Simulation summary

[r2SCAN meta-GGA] Ga3AlO6 (#14): net spin moment = 0.0 μ_B/atom
[r2SCAN+U+rVV10] BiCoGeO5 (#55) (remark: the magnetic order is undecided): net spin moment = 0.4 μ_B/atom
[r2SCAN meta-GGA] Co5Ga8 (#221) (remark: the magnetic order is undecided): net spin moment = 0.1 μ_B/atom
[r2SCAN meta-GGA] MgAlGeN3 (#160): net spin moment = 0.0 μ_B/atom
[r2SCAN meta-GGA] MgMnO2 (#166): net spin moment = 0.0 μ_B/atom
[r2SCAN meta-GGA] ZrTa2Ge3 (Pbcm): net spin moment = 0.0 μ_B/atom
[r2SCAN meta-GGA] ScF3 (P6/mmm): net spin moment = 0.0 μ_B/atom
[r2SCAN+rVV10] NiFeAl2S5 (#160): net spin moment = 0.2 μ_B/atom